{"compound": "InP/InxGa1−xP (x = 0.6875) interface on a (001) InP substrate", "method": "HSE06+SOC", "electron barrier from InP into In0.6875Ga0.3125P [eV]": 0.074, "hole barrier from InP into In0.6875Ga0.3125P [eV]": -0.129, "theoretical bandgap of InP [eV]": 1.384, "theoretical bandgap of In0.6875Ga0.3125P [eV]": 1.329}
{"compound": "CdSe1−xTex (x = 0.9375)/HgxCd1−xTe (x = 0.5) interface on a (001) CdTe substrate", "method": "HSE06+SOC", "electron barrier from CdSe0.0625Te0.9375 into Hg0.5Cd0.5Te [eV]": -0.510, "hole barrier from CdSe0.0625Te0.9375 into Hg0.5Cd0.5Te [eV]": -0.263, "theoretical bandgap of CdSe0.0625Te0.9375 [eV]": 1.199, "theoretical bandgap of Hg0.5Cd0.5Te [eV]": 0.425}
{"compound": "ZnSe1−xTex (x = 0.5)/CdS interface on a (001) InP substrate", "method": "HSE06+SOC", "electron barrier from ZnSe0.5Te0.5 into CdS [eV]": -0.937, "hole barrier from ZnSe0.5Te0.5 into CdS [eV]": 1.091, "theoretical bandgap of ZnSe0.5Te0.5 [eV]": 1.938, "theoretical bandgap of CdS [eV]": 2.092}
{"compound": "BaxPb1−xTiO3 (x = 0.5)/NaTaO3 interface on a (001) SrTiO3 substrate", "method": "a dielectric-dependent hybrid+SOC", "remark": "this method failed a lab check: barrier for electrons", "electron barrier from Ba0.5Pb0.5TiO3 into NaTaO3 [eV]": 0.600}
{"compound": "AlP1−xSbx (x = 0.875)/GaSb interface on a (001) InAs substrate", "method": "HSE06+SOC", "electron barrier from AlP0.125Sb0.875 into GaSb [eV]": -0.277, "hole barrier from AlP0.125Sb0.875 into GaSb [eV]": -0.531, "theoretical bandgap of AlP0.125Sb0.875 [eV]": 1.419, "theoretical bandgap of GaSb [eV]": 0.610}
{"compound": "In0.1875Al0.8125N/Al0.5625Ga0.4375N on GaN(0001)", "method": "HSE06+SOC", "electron barrier from In0.1875Al0.8125N into Al0.5625Ga0.4375N [eV]": 0.374, "theoretical bandgap of Al0.5625Ga0.4375N [eV]": 4.217}
{"compound": "AlAs1−xSbx (x = 0.4375)/InxGa1−xAs (x = 0.875) interface on a (001) InP substrate", "method": "HSE06+SOC", "electron barrier from AlAs0.5625Sb0.4375 into In0.875Ga0.125As [eV]": -0.993, "hole barrier from AlAs0.5625Sb0.4375 into In0.875Ga0.125As [eV]": -0.190, "theoretical bandgap of AlAs0.5625Sb0.4375 [eV]": 1.553, "theoretical bandgap of In0.875Ga0.125As [eV]": 0.369}
{"compound": "ZnSe1−xTex (x = 0.4375)/Zn0.9375Mg0.0625S0.1875Se0.8125 interface on a (001) GaAs substrate", "method": "HSE06+SOC", "electron barrier from ZnSe0.5625Te0.4375 into Zn0.9375Mg0.0625S0.1875Se0.8125 [eV]": -0.255, "hole barrier from ZnSe0.5625Te0.4375 into Zn0.9375Mg0.0625S0.1875Se0.8125 [eV]": 0.818, "theoretical bandgap of ZnSe0.5625Te0.4375 [eV]": 1.906, "theoretical bandgap of Zn0.9375Mg0.0625S0.1875Se0.8125 [eV]": 2.468}